Computed values

CCSD(T)//ωB97X-D3(BJ) gives the dipolar dissociation (DD) channel e⁻ + SiHCl3 → Cl⁻ + [SiHCl2]⁺ + e⁻ (gas phase) (remark: not checked against measurements) a thermodynamic threshold energy at 0 K of 8.98 eV. r²SCAN predicts that monoclinic (P21/c) ZrO2 with Ce on 6.25% of the cation sites (clamped to the polar phase's (001) plane at +1% biaxial strain, in its own lowest orientation, one quasi-random Zr30Ce2O64 cell) (remark: not checked against measurements) has a mean static dielectric constant at fixed strain of 21.9, a static permittivity normal to the film at fixed strain, with its long axis along the film's normal and its twofold axis in the film's plane of 18.2, an average high-frequency dielectric constant ε∞ of 5.00, a minimum principal value of the static relative permittivity tensor at fixed strain of 17.9, a median principal value of the static relative permittivity tensor, constant strain of 23.7 and a maximum principal value of the clamped static dielectric tensor (constant strain) of 24.1. scalar-relativistic r²SCAN gives an isolated C⁰–Kr⁰ atom pair (lowest electronic state found, positive if the Kr end is positive) a dipole moment function μ(R) at R = 0.4 Å of -0.22 D, a dipole moment function μ(R) at R = 0.45 Å of -0.83 D, a dipole moment function μ(R) at R = 0.5 Å of -1.29 D, a dipole moment function μ(R) at R = 0.6 Å of -1.89 D, a dipole moment function μ(R) at R = 0.7 Å of 0.73 D and a dipole moment function μ(R) at R = 0.8 Å of 1.57 D. transition-state theory on ωB97M-V//r²SCAN+rVV10 with a CCSD(T) cluster correction gives the etch step (*Si)SiH(OH)2 + H2O(g) → *SiH + SiH(OH)3(g) (H2O breaking the last Si-Si back bond) on Si(111) with one H bonded to every outermost Si atom (1.15 nm² cell) (remark: r2SCAN+rVV10 missed its lab check on barriers) a log10 of the reaction rate per free site (s⁻¹) from the gas at 1 Torr and 25 °C of -16.5, a log10 of the reaction rate per free site (s⁻¹) from the gas at 1 Torr and 250 °C of -8.6, a log10 of the reaction rate per free site (s⁻¹) from the gas at 1 Torr and 600 °C of -4.2, a log10 of the kinetic constant in s⁻¹ for the adsorbed molecule passing over the barrier at 25 °C of -11.6, a log10 of the kinetic constant in s⁻¹ for the adsorbed molecule passing over the barrier at 250 °C of -1.5 and a log10 of the kinetic constant in s⁻¹ for the adsorbed molecule passing over the barrier at 600 °C of 3.9. r²SCAN+rVV10 predicts that the etch step *In + *OH + HF(g) + HF(g) → *In-F + HF(g) + H2O(g) (HF turning OH into H2O, with a second HF as the proton's relay, with its F going to In) on amorphous InGaZnO4 with 6.9 OH per nm² (1.16 nm² cell) (remark: not checked against measurements; one patch of a glass that a learned potential made; the surface is metastable, as it has a lower form) has an E_ads of both molecules together before reaction (negative if bound) of -1.60 eV, a ΔE_rxn (separated reactants → separated products) of -0.44 eV, a reaction energy before product desorption, relative to the separated reactants of -1.87 eV and a ΔE_des for both gaseous products of 1.43 eV. B2GP-PLYP-D3(BJ)//ωB97X-D3(BJ) predicts that the gas-phase dissociation Mg(NEtMe)(OH) → Mg(NEtMe) + OH (remark: not checked against measurements) has a dissociation energy at 0 K of 4.67 eV. HISS gives the point defect Fe(Ge) in Ge (net spin 5 μB at charge -1 and 4 μB at charge -2) (remark: this method missed its lab check) a (-2/-1) charge transition level above the VBM of 0.45 eV and a (-2/-1) charge transition level below the CBM of 0.61 eV. As measured, Ge (Fd-3m) has a defect level above the valence band of 0.34 eV (for Fe, double acceptor, first ionization) and a defect level below the conduction band of 0.27 eV (for Fe, second level of double acceptor). r²SCAN+rVV10 predicts that a C atom (in CO2; bonded to 2 O, and to N of the surface) of reacted CO2 (turned into CH2NO2 (with NH2 from the slab, on Si)) on Si3N4 (amorphous, 4.3 NH2 + 4.3 NH per nm²) (coverage 0.86 per nm²) (remark: one small patch, and a learned potential made the glass; the surface is metastable, as it has a lower form; other products may be lower) has a distance from C to its nearest bonded O neighbour of 1.22 Å, a longest C–O bond length of 1.35 Å, a length of the C-N bond to the substrate of 1.35 Å and a vertical position with respect to the top non-H surface atom prior to adsorption of 0.1 Å. r²SCAN-D4//ωB97X-D3(BJ) predicts that the gas-phase ion-pair formation e⁻ + HfMeF → HfF⁺ + CH3⁻ + e⁻ (remark: not checked against measurements; the spin-orbit correction may lower a closed shell slightly too much) has a thermodynamic threshold energy at 0 K of 10.09 eV. rev-vdW-DF2//r²SCAN+rVV10 gives the reaction [CH3O]* + Hf(NMe2)4 → NMe2* + [CH3O]Hf(NMe2)3 (Hf(NMe2)4 = tetrakis(dimethylamido)hafnium) at a full inhibitor layer of trimethoxy(propyl)silane (bound by Si(nPr)(OMe)3 → SiC5H13O2* + CH3O*; 1.3 per nm²) on bare C54-TiSi2(001) (1.57 nm² cell) (remark: not checked against measurements; a higher saddle may lie on the way; an unconfirmed saddle; the slab has a lower form) a transition-state energy relative to the separated reactants of 0.53 eV and a barrier height measured from the adsorbed state of 1.21 eV. B3LYP-D4/C-PCM with no outer waters predicts that [TeF2(OH)2](aq) (seesaw, singlet) has a d_min(Te–F) of 2.007 Å, a maximum Te–F bond length of 2.041 Å and a bond length R(Te–OH) of 1.951 Å. ωB97M-V//ωB97X-D3(BJ) predicts that the gas-phase ion-pair formation e⁻ + Ti(CF3)(OMe)3 → Ti(OMe)3⁺ + CF3⁻ + e⁻ (remark: not checked against measurements) has a thermodynamic threshold energy at 0 K of 7.51 eV. r²SCAN ΔSCF on r²SCAN+rVV10 geometries gives a surface Ru atom (bonded to H, 6 Al and 4 Ru, and to C and N of the adsorbate; 0.2 Å above the adsorbate-free surface's top heavy atom) beside reacted Ta(NMe2)5 (split into C8H24N4Ta (on Al and Ru), C2H5N (on Al and Ru) and H (on Ru)) on bare RuAl(110) surface (coverage 1.00 per nm²) (remark: its lab check passed, but had no case like this; its calibration, in a metal, may not carry over; other products may be lower) an EB(Ru 3d5/2) (EF = 0, calibrated to one experimental line) of 279.62 eV. rev-vdW-DF2//PBE0-D3(BJ) gives the gas-phase reaction H2 → 2 H (remark: not checked against measurements) a ΔrH(298 K) of 446.3 kJ mol⁻¹. PBE0-D3(BJ)//ωB97X-D3(BJ) predicts that dissociative ionization of gas-phase SiF2ClBr by electron impact to give SiF2Br⁺ + Cl + 2e⁻ (remark: not checked against measurements) has a thermodynamic threshold energy at 0 K of 13.24 eV. a collision-limit estimate on ωB97M-V//PBE0-D3(BJ) predicts that the gas-phase reaction Ni(OAc)2 → Ni(OAc) + OAc (remark: not checked against measurements; a ground state's spin is unsure) has an upper bound on log10(k∞/s⁻¹) at 200 °C of -26.0, an upper bound on log10(k∞/s⁻¹) at 300 °C of -18.1 and an upper bound on log10(k∞/s⁻¹) at 400 °C of -12.5. HSE gives the point defect Ce(Ti) in anatase TiO2 (remark: less sure for a partly filled d or f shell; a charge may not be stable; the carriers may be the host's own; the host's gap is unsure; not checked against measurements) a (+3/+4) charge transition level above the VBM of 0.27 eV and a (+3/+4) charge transition level below the CBM of 3.41 eV. transition-state theory on rev-vdW-DF2//r²SCAN+rVV10 gives the reaction O-ZrCl3* + NH3 → O-ZrCl2(NH2)* + HCl (co-reactant's ligand exchange; following O-H* + ZrCl4 → O-ZrCl3* + HCl; the grafted Zr is bonded to one O and one OH of the surface) on α-cristobalite SiO2(101) with 4.9 Q3 silanols (single Si-OH) per nm² (1.63 nm² cell) (remark: r2SCAN+rVV10 missed its lab check on barriers; the products lie above the transition state) a log10[k(400 °C)/s⁻¹], starting from the adsorbed state of 1.7. ωB97X-D3(BJ) gives gaseous O2 (name: oxygen) a Hirshfeld charge on each O atom of 0.00 e and a Hirshfeld atomic spin population of each O of 1. r²SCAN+rVV10 gives the reaction [C2H2N3]H* + Ru(EtCp)2 → [C2H2N3]Ru(EtCp)* + EtCpH (Ru(EtCp)2 = bis(ethylcyclopentadienyl)ruthenium) at a full inhibitor layer of 1,2,4-triazole (bound by triazole → C2H3N3*; 3.8 per nm²), less one molecule per cell, on bare Ru(0001) surface (1.57 nm² cell) (remark: not checked against measurements; an unconfirmed saddle) a transition-state energy relative to the separated reactants of 1.46 eV and a barrier height measured from the adsorbed state of 2.54 eV. PBEsol ΔSCF on r²SCAN+rVV10 geometries gives a surface Rh atom (bonded to 9 Rh, and to Ge and Cl of the adsorbate; 0.1 Å above the adsorbate-free surface's top heavy atom; one of 2 alike) beside reacted GeCl4 (split into Ge (on Rh) and 4 × Cl (on Rh)) on pristine Rh(111) (coverage 1.01 per nm²) (remark: its lab check passed, but had no case like this; other products may be lower) an EB(Rh 3d5/2) (EF = 0, calibrated to one experimental line) of 306.93 eV and a Rh 3d5/2 CLS relative to the substrate component of -0.28 eV. LAK on r²SCAN geometries predicts that an O atom (bonded to 4 Zn; 3.44 Å from the defect) at interstitial H (charge +1; as a hydroxyl; nearest metals Zn at 2.6 Å, Zn at 2.7 Å, Zn at 2.8 Å, Zn at 3.0 Å and Zn at 3.0 Å) in Ga-Zn-O in the amorphous phase (Ga:Zn at. ratio 1:5) (remark: such values missed their lab check; a learned potential made the glass; includes a lasting rearrangement of the glass) has a NQCC C_Q for ¹⁷O of -1.75 MHz. r²SCAN+rVV10 predicts that the reaction Ga(C2H5)3(g) → Ga(C2H5)2* + C2H5* (dissociative adsorption) at the two atoms of one dimer (bare As and bare As) on β phase of the clean GaAs(001)-c(4×4) surface (the dimer is the middle one of its block, 1.28 nm² cell) has a Ga-As internuclear distance across the new bond in the optimized product structure of 2.50 Å and a C-As internuclear distance across the new bond in the optimized product structure of 1.97 Å. transition-state theory on rev-vdW-DF2//r²SCAN+rVV10 (no better than guessing on published processes) predicts that the initial uptake of (benzene)(1,3-cyclohexadiene)ruthenium after the inhibitor (dimethylamino)trimethylsilane (100 Pa; a full layer wherever it stays) on bare (100) face of TiN vs. amorphous SiO2 with 4.1 OH per nm² (precursor at 10 Pa) (remark: this method missed its lab check on sticking probabilities; first steps on ideal surfaces, not a film's selectivity; one patch of a glass that a learned potential made; the limits are for a further step that takes 1 s or no time; the slab has a lower form; this approach missed its lab check on selectivity; uptake on SiO2 is rough; uptake on TiN(100) may be too high) has a lower limit of log10 of the uptake rate on TiN(100) over that on SiO2 at 150 °C of 41.9, a lower limit of log10 of the uptake rate on TiN(100) over that on SiO2 at 250 °C of 34.9, an upper limit of the common logarithm of the ratio of the uptake rate on the (100) surface of TiN to that on SiO2 at 150 °C of 51.6 and an upper limit of the common logarithm of the ratio of the uptake rate on the (100) surface of TiN to that on SiO2 at 250 °C of 45.4. harmonic transition-state theory on r²SCAN+rVV10//rev-vdW-DF2 gives the reaction Al(CH2CHCH2)(C2H5)* → Al(C2H5)* + CH2CHCH2* on Al/Ir-terminated IrAl(110) (remark: the same calculation in rev-vdW-DF2 missed its lab check on barriers) a log10 of the forward rate constant in s⁻¹ at 200 °C of 10.4, a log10 of the forward rate constant in s⁻¹ at 300 °C of 10.8, a log10 of the forward rate constant in s⁻¹ at 400 °C of 11.2 and a base-10 logarithm of the per-site reverse rate constant in s⁻¹ at 300 °C and unit coverages of 5.9. ωB97M-V//ωB97X-D3(BJ) gives gaseous TiClBr2 (name: dibromochlorotitanium) (remark: not checked against measurements) a VEA of 1.91 eV, an EA (adiabatic) of 2.37 eV and a VDE (anion) of 2.79 eV. ωB97X-D3(BJ) predicts that gaseous Ru(acac)(CO)⁻ (triplet, anion of: (acetylacetonato)(carbonyl)ruthenium) (remark: a ground state's spin is unsure) has a minimum center–ligand bond length r(Ru–O) of 2.161 Å, a longest center-to-ligand Ru–O distance of 2.285 Å, a centre-to-ligand Ru–C distance of 1.796 Å, a smallest C–Ru–O valence angle of 105 °, a maximum C-Ru-O angle of 172 ° and an O–Ru–O angle of 83 °. r²SCAN with HSE06 band edges predicts that the point defect Sb(Ti) in tetragonal perovskite PbTiO3 (in the growth that favours it most, with chemical potentials relative to the elements of 0 eV for Sb and -5.38 eV for Ti) (remark: not checked against measurements) has a formation energy at the VBM for charge state +1 of -0.93 eV, a formation energy at the VBM for charge state 0 of 1.66 eV, a formation energy at the VBM for charge state -1 of 3.74 eV and a defect formation energy with EF halfway between the VBM and CBM of 0.60 eV. PBEsol (partly with r²SCAN force constants) + T-matrix and Boltzmann transport gives the point defect Ru(Ga) in GaN (charge +1, no free-carrier scattering, 1e20 defects/cm³) (remark: the same calculation in r2SCAN missed its lab check on dopants that give free carriers; from a small supercell, whose images affect the defect strongly) a mean rate of pure mass-difference scattering of phonons by defects at 1 THz of 0.010 ns⁻¹, a mean rate of pure mass-difference scattering of phonons by defects at 1.5 THz of 0.057 ns⁻¹, a mean rate of pure mass-difference scattering of phonons by defects at 2 THz of 0.21 ns⁻¹, a mean rate of pure mass-difference scattering of phonons by defects at 3 THz of 1.8 ns⁻¹, a mean rate of pure mass-difference scattering of phonons by defects at 4 THz of 15 ns⁻¹ and a mean rate of pure mass-difference scattering of phonons by defects at 6 THz of 12 ns⁻¹. PBE0-D3(BJ)//ωB97X-D3(BJ) predicts that dissociative electron attachment to gas-phase MnI(CO)3 producing MnI(CO)2⁻ and CO (remark: not checked against measurements; the double hybrid and the other functionals disagree; a ground state's spin is unsure) has a thermodynamic threshold energy at 0 K of -1.15 eV. HSE06 (partly with r²SCAN force constants) + T-matrix and Boltzmann transport predicts that W on Si's site in 4H-SiC (P63mc) (4H polytype, quasi-cubic (k) Si site, neutral, 2 unpaired electrons, 1e20 defects/cm³) (remark: the same calculation in r2SCAN missed its lab check; leaves out scattering by the defect's spin or reorientation; from a small supercell, whose images affect the defect strongly) has a mean rate of pure mass-difference scattering of phonons by defects at 2 THz of 3.5 ns⁻¹, a mean rate of pure mass-difference scattering of phonons by defects at 3 THz of 41 ns⁻¹, a mean rate of pure mass-difference scattering of phonons by defects at 4 THz of 590 ns⁻¹, a mean rate of pure mass-difference scattering of phonons by defects at 6 THz of 140 ns⁻¹, a mean rate of pure mass-difference scattering of phonons by defects at 8 THz of 62 ns⁻¹ and a mean rate of pure mass-difference scattering of phonons by defects at 12 THz of 68 ns⁻¹. r²SCAN-D4//ωB97X-D3(BJ) predicts that the gas-phase ion-pair formation e⁻ + InCl2(NMe2) → InCl2⁻ + NMe2⁺ + e⁻ (remark: not checked against measurements; a ground state's spin is unsure; the ion is taken intact, though it has a lower isomer) has a thermodynamic threshold energy at 0 K of 7.49 eV.